Compound, Space group, Method, Remark, Formation enthalpy [eV/atom]
CaZnPtGe₂, I4̄m2, HSE06 hybrid DFT, doubtful: it includes the strain energy of another functional's geometry, -0.61
Pb4Sn4Se3Te5, Cm, DFT-LDA, doubtful: it includes the strain energy of another functional's geometry, -0.32